Formula & Space group & System & Theory & Remark & G_bal/G_bal,clean along the same crystal direction \\
\hline
tantalum phosphide & I4_1md & free-standing (001) nanofilm (thickness 1.14 nm), 8 atomic layers thick, inequivalent surfaces, Ta-terminated top covered by an ordered hydrogen overlayer at 9 atoms nm⁻², T = 300 K, current ∥ the more conductive in-plane ⟨100⟩ axis & r2SCAN meta-GGA & not checked against measurements; for the clean film: magnetic here, unlike the bulk, perhaps spuriously; for the clean film: functionals differ widely on its moments & 1.38 \\